{"formula": "the aqueous conversion of [Ru(SO4)(OH)(H2O)4]⁻ (octahedral, singlet, ligand bound by 1 sulfuryl O) to [Ru(SO4)(OH)(H2O)3]⁻ (octahedral, singlet, ligand bound by 2 sulfuryl O)", "case": "balanced by liquid water; ligand, in any protonation state: sulfate", "xc": "LC-ωPBE-D3(BJ)/SMD//B3LYP-D4 with no outer waters", "remark": "not checked against measurements", "ΔG° at 25 °C [kJ mol⁻¹]": 23.5}
{"formula": "atomic-I-covered Al-terminated D023-ZrAl3(110) surface", "case": "surface cell area 1.47 nm²", "xc": "rev-vdW-DF2", "work function of the adsorbate-covered surface at 0.7 per nm² [eV]": 4.31, "layer-averaged Bader charge of the adsorbates at a surface density of 0.7 nm⁻² [e]": -0.73, "work function of the adsorbate-covered surface at 2.0 per nm² [eV]": 4.49, "layer-averaged Bader charge of the adsorbates at a surface density of 2.0 nm⁻² [e]": -0.72, "work function of the adsorbate-covered surface at 2.7 per nm² [eV]": 4.42, "layer-averaged Bader charge of the adsorbates at a surface density of 2.7 nm⁻² [e]": -0.71}
{"formula": "Os", "sg": "P63/mmc", "case": "Nb migration by the vacancy mechanism, on Os's site, paired with a vacancy of Os", "xc": "PBEsol on r2SCAN geometries", "remark": "the same calculation in r2SCAN missed its lab check on differences between solutes", "activation energy of diffusion with equilibrium vacancies [eV]": 6.53, "activation energy of diffusion at a fixed vacancy concentration [eV]": 3.05}
{"formula": "bare (10-10) surface of AlN", "case": "ordered monolayer of the phosphonic acid C18H39O3P (R-PO(OH)2 → RPO3H* + H*, R = octadecyl, H* on a surface anion), 4.32 molecules per square nanometre, with 2 in the computational cell", "xc": "rev-vdW-DF2", "remark": "this kind of calculation missed its lab check; such tilts were far too large; protons moved, so the layer isn't quite the equation's product; the molecules pull a cation off the surface, and may etch it", "mean polar angle of the tail axes w.r.t. the surface normal [deg]": 42.5}
{"formula": "4H-carborundum", "sg": "P63mc, hexagonal", "case": "(As_Si–Sc_Si) defect complex, 4H polytype, charge +1, spin 1/2, on the hexagonal site of Si and the quasi-cubic site of Si, about Cs symmetry, nucleus: As with 4 C at 1.88 to 1.94 Å, part of the defect, 5.11 Å from the atom with the most spin", "xc": "PBEsol on HSE06 geometries", "C_Q(⁷⁵As) [MHz]": -20.1, "net unpaired spin inside the atomic Voronoi polyhedron [electrons]": 0.000}
{"formula": "interstitial Au in amorphous Ti35Al15N50", "case": "relaxed from the largest voids, site-averaged", "xc": "PBEsol on r2SCAN geometries", "remark": "the same calculation in r2SCAN missed its lab check; a learned potential made the glass; other atoms move most in some hops; the glass settled further at some sites; single hops understate the barrier to diffusion", "lowest barrier for a single hop [eV]": 2.38, "saddle-point energy of the lowest-barrier hop relative to bulk Au [eV]": 3.14}
{"formula": "TaAl3", "sg": "I4/mmm", "case": "D022 structure, in compression along [110], other stresses relaxed", "xc": "DFT (r2SCAN)", "σ_true (compression positive) at compressive strain ε = 0.8% [GPa]": 2.65, "σ_true (compression positive) at compressive strain ε = 2% [GPa]": 7.01, "σ_true (compression positive) at compressive strain ε = 4% [GPa]": 15.3, "σ_true (compression positive) at compressive strain ε = 6% [GPa]": 25.2, "σ_true (compression positive) at compressive strain ε = 8% [GPa]": 36.7, "σ_true (compression positive) at compressive strain ε = 10% [GPa]": 50.2}
{"formula": "a-InZnO (In:Zn = 1:2)", "case": "In atom (with a share of the trapped electrons; neighbours O at 2.11, 2.21 and 2.22 Å; nearest metal Zn at 2.61 Å; 2.76 Å from the defect) at interstitial H (charge -1; as a hydroxyl; nearest metals In at 2.5 Å, In at 2.6 Å, In at 2.8 Å, In at 2.9 Å and In at 3.3 Å)", "xc": "HSE06 on r2SCAN geometries", "remark": "such values missed their lab check, which had only other elements; a learned potential made the glass; metals trap two of the electrons, and in HSE06 such forms are almost never as stable as charge +1; includes a lasting rearrangement of the glass", "indium-115 quadrupolar coupling C_Q [MHz]": -451, "asymmetry η_Q of the quadrupole coupling tensor": 0.37}
{"formula": "titanium", "sg": "P63/mmc, hexagonal", "case": "Be diffusion by exchange with a vacancy, Ti-site substitutional–vacancy pair, vacancy also on the Ti site", "xc": "RPBE on r2SCAN geometries", "remark": "not checked against measurements", "in-plane migration barrier, (001) plane [eV]": 0.94, "upper limit on the migration energy for diffusion in all three dimensions [eV]": 1.11, "peak energy of the highest impurity–vacancy exchange step, measured from the most strongly bound impurity–vacancy pair [eV]": 0.94, "impurity–vacancy binding energy (positive if attractive) [eV]": 0.01}
{"formula": "reaction 5 Ni2Al3(s) + Ni(iPr-amd)2(g) → 11 NiAl(s) + 4 AlN(s) + 15/2 C(s) + 17/2 CH4(g)", "case": "iPr-amd: N,N'-diisopropylacetamidinate", "xc": "r2SCAN+rVV10//rev-vdW-DF2", "remark": "this method missed its lab check, putting depositions too far uphill", "ΔE_elec of reaction [eV]": -16.55, "reaction free energy at 200 °C with each gas at 1 bar [eV]": -21.85, "reaction free energy at 300 °C with each gas at 1 bar [eV]": -22.79, "reaction free energy at 400 °C with each gas at 1 bar [eV]": -23.70}
{"formula": "cubic diamond (carbon)", "case": "point defect W_C, net spin moment: 1 μB for charge +1, 2 μB for charge 0", "xc": "DFT (r2SCAN)", "remark": "such values missed their lab check", "emission linewidth at 0 K for electron capture by the +1 charge state [eV]": 0.19, "luminescence band width at 0 K for capture of a hole by the defect with charge 0 [eV]": 0.15}
{"formula": "V_O near the interface of orthorhombic HfO2 with its (100) face on amorphous SiO2", "case": "site bonded to 2 Hf and 1 Si, 0.3 Å on the orthorhombic HfO2 side of interface 1", "xc": "DFT (r2SCAN)", "remark": "one site in one model; the same calculation in HSE06 missed its lab check", "spacing of the (q/q−1) and (q+1/q) charge transition levels, U_eff = ε(q/q−1) − ε(q+1/q), at q = -1 [eV]": 0.16}
{"formula": "hydroxylated wurtzite ZnO(0001) with a bridging OH density of 5.6 × 10¹⁴ cm⁻²", "case": "C atom (in C2H6InO; bonded to 2 H, C and In) of the adsorbed product of the step O-InEt2* + H2O → O-InEt(OH)* + C2H6 (earlier: InEt3 binds at O-H and loses Et as C2H6), adsorbate coverage of 0.92 per nm²", "xc": "PBEsol ΔSCF on r2SCAN+rVV10 geometries", "remark": "not checked against measurements; the slab has an unscreened polarization field; the product may have lower forms", "core-level C 1s binding-energy shift (relative to C bonded to 2 H, C and In in gaseous InEt3) [eV]": -1.55}
{"formula": "β-trisilicon tetranitride", "case": "(B_Si–Mg_Si) defect complex, charge -2, spin 1/2, about Cs symmetry, nucleus: Si with 4 N at 1.72 to 1.74 Å, 3.36 Å from the atom with the most spin, mean of 2 alike", "xc": "hybrid DFT (HSE06)", "remark": "the isotropic part lacks core polarization", "weakest principal silicon-29 hyperfine coupling [MHz]": 0.88, "intermediate-magnitude principal value of the ²⁹Si hyperfine tensor [MHz]": 2.29, "largest-magnitude principal component of A(²⁹Si) [MHz]": 2.37}
{"formula": "amorphous Ga-Zn oxide (Ga:Zn = 1:2)", "case": "O atom (bonded to 2 Ga and 1 Zn; 3.15 Å from the defect) at an O vacancy (charge 0; the missing O was bonded to 1 Ga and 2 Zn; nearest metals Zn at 1.3 Å, Ga at 1.6 Å, Zn at 1.7 Å, Zn at 3.4 Å and Ga at 3.5 Å)", "xc": "HSE06 on r2SCAN geometries", "remark": "such values missed their lab check; a learned potential made the glass", "C_Q(¹⁷O) [MHz]": 4.89}
{"formula": "diamond cubic elemental silicon", "case": "(Ga_Si–Pt_Si) defect complex, energetically preferred configuration in each charge state", "xc": "DD-r2SCAN", "remark": "the spin is unsure", "acceptor ionization energy (0/−1) [eV]": 0.78, "pressure coefficient of the (0/-1) transition level relative to the valence band maximum [meV/GPa]": -5, "d(E_C − E_T)/dp, 0/-1 level [meV/GPa]": -12}